DFT results

Formula	Space group	Case	Functional	Magnetization M [μB per atom]
Gd2B3C2	Cmmm	-0.75% uniaxial strain along [001]	PBEsol	2.02
NiFeYBaO₅	P4mm	-	r²SCAN	0.74
C₂₀H₁₆Br₄FeS₈Se₈	P-1	+1% uniaxial deformation along [010], cell otherwise fixed	r2SCAN+D3(BJ)	0.08
CoAgAl	P3m1	-	PBEsol	0.52
WVO₄	Pmc2₁	-	PBEsol	0.31
HfZrV2Se8	P2/m	at 4 GPa	HSE06+D3(BJ)	0.17
Co₃GeSi	Cmcm	antiferromagnetic order between adjacent (100) planes	WC	0.00
Cr₃Ge	Fm-3m	ε_biax = +1% in the (111) plane	LDA	0.00